Simulation summary

According to r2SCAN, a Si dangling bond (three O back bonds) near the interface of SiO₂ with the polar faces of 4H-SiC (4.6 Å into the amorphous SiO2 from interface 1, the Si face, (0001), of 4H-SiC against SiO2, total charge 0, reaction: Si-H + H2O → Si-OH + H2) (remark: one path at one site in one model; not checked against measurements) has an energy of the initial state relative to the neutral passivated site alone and H2O in the gas of -0.28 eV, an energy of the transition state relative to the neutral passivated site alone and H2O in the gas of 1.53 eV and an energy of the final state relative to the neutral passivated site alone and H2O in the gas of -1.04 eV.
According to HISS, a threefold-coordinated Si atom bonded to two Ge and one Si close to the interface between a HfO₂/SiO₂ bilayer and Si₀.₇₅Ge₀.₂₅(001) epitaxially strained to Si (0.6 Å into the Si0.75Ge0.25 from interface 4, the lower (001) face of Si0.75Ge0.25 against SiO2, total charge 0, reaction: Si-F + H2O → Si-OH + HF) (remark: one path at one site in one model; not checked against measurements) has an energy of the initial state relative to the neutral passivated site alone and H2O in the gas of 0.36 eV, an energy of the transition state relative to the neutral passivated site alone and H2O in the gas of 2.11 eV and an energy of the final state relative to the neutral passivated site alone and H2O in the gas of 0.69 eV.
According to HSE06, a Si dangling bond (backed by two Si and one Ge, a centre of the Pb family) near the interface of SiO₂ on Si₀.₇₅Ge₀.₂₅(001) pseudomorphic to Si (0.9 Å into the Si0.75Ge0.25 from interface 1, total charge 0, reaction: Si-H + H2O → Si-OH + H2) (remark: one path at one site in one model; an end point may not be fully relaxed; the reactants have a lower arrangement; not checked against measurements) has an energy of the initial state relative to the neutral passivated site alone and H2O in the gas of 0.23 eV.
According to RPBE, a Ge dangling bond back-bonded to three O atoms near the GeO₂/Ge(001) interface (3.7 Å into the amorphous GeO2 from interface 2, total charge 0, reaction: Ge-H + H2O → Ge-OH + H2) (remark: one path at one site in one model; not checked against measurements) has an energy of the initial state relative to the neutral passivated site alone and H2O in the gas of -0.20 eV and an energy of the transition state relative to the neutral passivated site alone and H2O in the gas of 2.39 eV.
According to RPBE, a silicon dangling bond back-bonded to three silicon atoms near the interface of Si₂N₂O with Si(001) (1.0 Å into the Si from interface 2, total charge 0, reaction: Si-H + H2O → Si-OH + H2) (remark: one path at one site in one model; the bonds that change differ from those named; not checked against measurements) has an energy of the initial state relative to the neutral passivated site alone and H2O in the gas of 1.12 eV, an energy of the transition state relative to the neutral passivated site alone and H2O in the gas of 2.18 eV and an energy of the final state relative to the neutral passivated site alone and H2O in the gas of 1.12 eV.
According to r2SCAN, a silicon dangling bond with two O back-bonds and one Si back-bond near the SiO₂/Si(001) interface (model no. 2) (0.9 Å into the amorphous SiO2 from interface 1, total charge 0, reaction: Si-H + H2O → Si-OH + H2) (remark: one path at one site in one model; not checked against measurements) has an energy of the initial state relative to the neutral passivated site alone and H2O in the gas of -0.26 eV and an energy of the transition state relative to the neutral passivated site alone and H2O in the gas of 1.21 eV.